Simulation summary

| Formula | Symmetry | System | Theory | Remark | Result |
|---|---|---|---|---|---|
| perovskite CaTiO₃ doped with La and K on the Ca site (1 and 1 per 8 formula units, respectively) | - | lowest arrangement found, stress-free, space group R3, pseudocubic axes a ≤ b ≤ c | PBEsol on r2SCAN+rVV10 geometries | not checked against measurements | mean Born dynamical charge of potassium in the a direction 1.16 e; mean K BEC along b 1.16 e; average dynamical effective charge of potassium in the c direction 1.16 e; mean Born dynamical charge of titanium in the a direction 6.47 e; mean Ti BEC along b 6.47 e; average dynamical effective charge of titanium in the c direction 6.47 e |
| the reaction CHCOH* → CCOH* + H* on Al/Ru-terminated RuAl(110) | - | - | RPBE//rev-vdW-DF2 | - | activation barrier relative to the adsorbed reactant 0.85 eV; ETS − E(gas-phase reactant) -1.72 eV |
| Si–Si oxidation by HO₂⁻(aq) in silicon modeled as the SiH(SiH₃)₂-SiH₃ cluster | - | 1 M etchant, +2 explicit H2O, multi-step oxidation | DLPNO-CCSD(T)/CBS//B3LYP-D4 plus ωB97M-V/SMD solvation | this method missed its lab check | maximum Gibbs energy rise from the reactants or any minimum to a later transition state at 25 °C 47.5 kJ/mol; base-10 logarithm of the per-bond Eyring rate in s⁻¹ at 25 °C and an etchant concentration of 1 mol L⁻¹ 4.5 |
| α-cristobalite SiO2(101) with 4.9 single silanols per nm² | - | band of the Si-O stretch of O bonded to Hf and Si (mixed with the Hf-O stretch of O bonded to Hf and Si; one mode per cell) at the reacting site after the step O-HfCl3* + MeOH → O-HfCl2(OMe)* + HCl (earlier: HfCl4 binds at O-H and loses Cl as HCl), 1.6 nm² cell | PBEsol | the product may have lower forms | average interatomic distance in the bonds that stretch 1.621 Å |
| cyclo[C(O)CH2CH2CCHCH2CH2CH] adsorbed on Pt(111) | - | - | rev-vdW-DF2 | - | nearest-neighbour O_ads–Pt_surf distance 2.15 Å; nearest-neighbour C_ads–Pt_surf distance 2.08 Å; oxygen–carbon bond length in the adsorbate 1.27 Å; longest C–C bond in the adsorbed species 1.57 Å |
| 4H-SiC | - | Sc_Si–P_Si, 4H polytype, charge 0, on the Si site with 4 C at 1.88 to 1.89 Å, atom: Sc with 4 C at 2.10 to 2.14 Å, part of the defect | HSE06 ΔSCF on r2SCAN geometries | such values missed their lab check, which had only other elements | Sc 2p core-level shift with respect to Sc_Si in the -1 charge state 0.50 eV |
| dimerized Ge(100)-(2×1) slab with one Ge–SH and one Ge–H bond per dimer (all Ge–SH on the same side of the row) | - | band of the rock of CH3 bonded to N (mixed with the antisymmetric N-C stretch of CH3 bonded to N; the 3rd highest in wavenumber of 3 such; 6 modes per cell) at the reacting site after the step S-H* + Hf(NMe2)4 → S-Hf(NMe2)3* + HNMe2, computational cell 1.3 nm² in area | r2SCAN+rVV10 | not checked against measurements; the product may have lower forms | infrared band strength per cell for out-of-plane polarisation 3.5 km/mol |
| clean GaSb (110) | - | reaction Ga(CH3)3(g) → Ga(CH3)2* + CH3* (dissociative adsorption; Ga(CH3)2 goes to the Sb atom and CH3 to the Ga atom) at two bonded surface atoms (bare Ga and bare Sb), slab model with a 1.58 nm² lateral cell | r2SCAN+rVV10 | - | Ga-Sb bond length of the newly formed bond in the product 2.62 Å; C-Ga bond length of the newly formed bond in the product 1.98 Å |
| interstitial Si near the interface of Si4O5N2 on Si(001) | - | 4.4 Å into the amorphous Si4O5N2 from interface 1, bonded to 1 N + 1 O at charge +2, bonded to 1 H + 1 N + 1 O + 1 Si at charge 0 | TASK | one site in one model; one charge is only metastable; the same calculation in HSE06 missed its lab check | ε(+2/+1) − E_VBM, Si -0.56 eV |
| TS geometry for migration of atomic hydrogen into Mo(100) | - | the weakest-bound atom of a 10.1 H atoms/nm² adlayer (8 per cell), others kept on the surface, between its most stable site within 2.15 Å below the surface and that 2.15–4.3 Å deep | rev-vdW-DF2 | - | vibrational wavenumber of H in the frozen host (lower of two modes normal to the path) 1358 cm⁻¹; higher of the two H vibrational frequencies perpendicular to the path (host atoms fixed) 2024 cm⁻¹ |
| amorphous oxide of In and Zn in the atomic ratio 1:5 | - | O atom (bonded to 4 Zn at 1.94 to 2.03 Å) (the lower in coupling of 2 such), quenched structure 5, no defects | HSE06 on r2SCAN geometries | such values missed their lab check; a learned potential made the glass | nuclear quadrupole coupling constant C_Q of ¹⁷O -1.83 MHz |
| theta-Al2O3 | C2/m | interstitial Zn, in the lowest form on its migration path | r2SCAN | a rival form or path lies close; not checked against measurements | minimum principal component of the elastic dipole tensor for q = 0 (positive = expansive) 15.8 eV; P2 (q = 0), elastic dipole tensor eigenvalue with P1 ≤ P2 ≤ P3 (positive for expansion) 21.5 eV; highest principal component of the elastic dipole tensor, P_max (charge state 0, positive for expansion of the host) 27.4 eV |
| MgCl₂ (101̄4) | - | ligand transfer Cl* + Htfac → tfac* + HCl (tfac = trifluoroacetylacetonate), which hands tfac to a top Mg atom (originally bonded to 5 Cl), periodic surface cell, 1.56 nm² in area | r2SCAN+rVV10 | the saddle may be that of another motion | O-Mg separation at the saddle point (bond formed in the reaction) 1.99 Å; H-Cl separation at the saddle point (bond formed in the reaction) 1.29 Å; H-O separation at the saddle point (bond broken in the reaction) 3.17 Å; r‡(Cl-Mg), shorter of two cleaved bonds 2.63 Å; Cl-Mg distance at the transition state, a bond that the reaction breaks, longer of two 3.59 Å; lower-bound estimate of the imaginary harmonic frequency at the transition state 93 cm⁻¹ |
| Pt_4 on single-layer MoTe₂ | - | lowest-energy geometry found, no chemical reaction with the support | rev-vdW-DF2 | the same calculation in r2SCAN+rVV10 missed its lab check; the program warned about an electronic state | Eb = (E_slab + n E_atom − E_cluster/slab)/n 4.06 eV |
| hexagonal ZrB₂ | P6/mmm | one excess Pt atom, on a B site, having kicked out the B atom | r2SCAN | - | Pt magnetic moment 0 μB; relaxation volume ΔV_rel 29.6 Å3; d_min(Pt-B) 2.07 Å; d_min(Pt-Zr) 2.67 Å |
| pristine (010) facet of β-phase Ga₂O₃ | - | surface O atom (bonded to H and 2 Ga; level with the adsorbate-free surface's top heavy atom) beside reacted HBr (split into Br (on Ga) and H (on O)), adsorbate coverage of 0.73 per nm² | PBEsol ΔSCF on r2SCAN+rVV10 geometries | its lab check passed, but had no case like this; the surface is metastable, as it has a lower form; other products may be lower | O 1s binding energy (referenced to the vacuum level of the adsorbate-free surface, calibrated to one measured line) 538.56 eV; O 1s binding energy shift relative to the substrate peak 2.14 eV |
| GaF3(01-12) at its sixfold site | - | reaction Ga(OCH3)2* + F* → Ga vacancy + GaF(OCH3)2(g) at a top Ga atom (originally bonded to 6 F), 2.01 nm² cell | HSE06-D3(BJ)//r2SCAN+rVV10 | not checked against measurements; a state may be metastable | E_des of the etch product 4.83 eV |
| 2H-AlN | - | S_N–Li_Al, charge +2, spin 3/2, about C3v symmetry, nucleus: S with 3 Al at 2.27 Å and 1 Li at 2.30 Å, part of the defect, 2.98 Å from the atom with the most spin | HSE06 | the ground state is unsure; the isotropic part lacks core polarization | ³³S principal hyperfine coupling constant of smallest magnitude 22.5 MHz; intermediate-magnitude principal value of the ³³S hyperfine tensor 22.5 MHz; sulfur-33 hyperfine interaction principal value of greatest magnitude 31.3 MHz |
| F segregated at the Σ5 (310)[001] symmetric tilt grain boundary in fcc Al | - | interstitial site of lowest energy, 1 impurity atom per 1.01 nm² | r2SCAN | this method missed its lab check | segregation energy from its most stable form, off the lattice sites beside an empty Al site, in bulk Al (negative if bound) -0.56 eV |
| amorphous In-Ga-Zn oxide (In:Ga:Zn = 2:3:1) | - | O atom (bonded to 2 In and 2 Ga; to 1 In and 2 Ga without the defect; 3.79 Å from the defect) at an O vacancy holding one H (charge -1; as H on metal; the missing O was bonded to 1 In and 2 Ga; nearest metals Ga at 1.7 Å, In at 1.8 Å, Ga at 2.1 Å, Ga at 3.0 Å and Ga at 3.5 Å) | HSE06 on r2SCAN geometries | such values missed their lab check; a learned potential made the glass; the structure isn't a minimum in HSE06; metals trap two of the electrons, and in HSE06 such forms are almost never as stable as charge +1; includes a lasting rearrangement of the glass | nuclear quadrupole coupling constant C_Q of ¹⁷O 4.94 MHz |
| β-Si₃N₄(0001) carrying 6.0 nm⁻² NH₂ and 6.0 nm⁻² NH, NH₂-to-F exchanged at 4.0 nm⁻² | - | one impact of a neutral 25 eV Ar atom, normal impact, in-plane distance from the aim point 1.43 Å for F (depth 0.2 Å) and 1.64 Å for H (depth 0.8 Å), sample at 0 K, depths referenced to the topmost host atom, negative outward | r2SCAN molecular dynamics | one trajectory, not a mean | depth coordinate of the projectile at time 41.9 fs 0.47 Å; depth coordinate of the projectile at time 64.4 fs 0.50 Å; depth coordinate of the projectile at time 120.1 fs 0.30 Å; depth coordinate of the projectile at time 165.5 fs -0.55 Å; depth coordinate of the projectile at time 202.3 fs -1.71 Å; depth coordinate of the projectile at time 237 fs -2.89 Å |
| NiAl | Pm-3m | Ru-O pair (Ru on Ni's site and O off-centre on a vacant Ni site), CsCl type structure, 108-site supercell, 4.91 Å apart, on lattice sites 4.05 Å apart, sharing no host neighbours, O beside 4 Al and 1 Ni | r2SCAN | not checked against measurements; may include binding to the vacancy beside O | pair binding energy (positive when binding is favorable) 0.049 eV |
| hydroxylated (001) surface of anatase TiO₂ with 4.7 terminal OH groups per nm² | - | C atom (bonded to 3 H and N; one of 8 alike) of intact adsorbed Hf(NMe2)4, adsorbate coverage of 0.78 per nm² | r2SCAN ΔSCF on r2SCAN+rVV10 geometries | not checked against measurements; the real surface's full reconstruction is left out; at best metastable, as a reacted form is lower | carbon 1s core-electron binding-energy shift relative to C bonded to 3 H and N in gaseous Hf(NMe2)4, averaged over 8 such atoms -0.08 eV; ΔEIS(C 1s) relative to C bonded to 3 H and N in gaseous Hf(NMe2)4, averaged over 8 such atoms 0.97 eV; final-state effect on the carbon 1s binding-energy shift relative to carbon bonded to 3 H and N in gas-phase Hf(NMe2)4, averaged over 8 such sites -1.05 eV |
| surface reaction CH₃CH₂CH_ads → CH₃CH₂C_ads + H_ads on single-crystal Rh(100) | - | - | rev-vdW-DF2 | not checked against measurements | ΔE_rxn (species adsorbed separately) -0.78 eV |